compound; space group; system; theory; result
R8 elemental silicon; -; -1% biaxial strain in the (0001) plane; GGA-PBE; "energy relative to the unstrained cell 2.311 meV/atom; mean in-plane stress, positive in tension -2.012 GPa"
TiMoAlC; P-3m1; -; GGA-PBE; density of states within about 0.2 eV of the Fermi level 0.305 states/eV per atom